Calculated properties

* Nb_W–V_Se complex in free-standing monolayer 2H-WSe2: dielectric-dependent range-separated hybrid r²SCAN (remark: such values missed their lab check) (−1/0) charge transition level above the VBM 0.84 eV, (−1/0) charge transition level below the CBM 1.74 eV, ε(0/-1) − E_vac -4.93 eV
* monoclinic Ga2O3, H-F pair (H_i–F_O), most favourable atomic arrangement for each defect charge: DD-r²SCAN (remark: the pair may not be bound; not checked against measurements) (0/+2) charge transition level above the VBM 4.59 eV, pressure coefficient of the (+2/0) charge transition level with respect to the valence band edge 9 meV/GPa, pressure coefficient of EC − ε(+2/0) 36 meV/GPa
* ordered Hf0.5Zr0.5O2 (Cmmm, #65), Co substituting for Zr (CoZr): r²SCAN with HSE06 band edges (remark: less sure for a partly filled d or f shell; the carriers may be the host's own; a charge may not be stable; the host's gap may be too narrow; this method missed its lab check) (−3/−2) charge transition level above the VBM 4.88 eV, (−3/−2) charge transition level below the CBM 0.42 eV
* WO3 (P2_1/c, #14), Nb substituting for W (NbW): DD-RSH-CAM (remark: less sure for a partly filled d or f shell; this method missed its lab check) (+2/+3) charge transition level above the VBM 1.18 eV, (+2/+3) charge transition level below the CBM 2.71 eV
* zinc-blende InP, As interstitial (As_i): G0W0 from r²SCAN + r²SCAN+rVV10 relaxation energies (remark: a lower state may be missing; a charge may not be stable; an unsure finite-size correction; the guest may have taken a host atom's site; not converged with the cell's size; not checked against measurements) (+2/+3) charge transition level above the VBM 0.24 eV
* galena (PbS) (Fm-3m, #225), Sn substituting for Pb (SnPb): DFT-HSE06 (remark: a charge may not be stable; spin-orbit coupling matters here, and is left out; this method missed its lab check) (0/+2) charge transition level above the VBM 0.09 eV, (0/+2) charge transition level below the CBM 0.71 eV
* 4H-SiC, B interstitial (B_i), total magnetic moment 1 μB for q = 0 and 0 μB for q = -1: HISS (remark: one charge is never the lowest (negative U); this method missed its lab check) (−1/0) charge transition level above the VBM 2.65 eV, (−1/0) charge transition level below the CBM 1.03 eV
* theta-Al2O3, vacancy-F pair (VAl–FO), most favourable atomic arrangement for each defect charge: DFT-HSE06 (remark: not checked against measurements) (−1/0) charge transition level above the VBM 1.19 eV, pressure coefficient of the (0/-1) charge transition level with respect to the valence band edge -12 meV/GPa, pressure coefficient of EC − ε(0/-1) 57 meV/GPa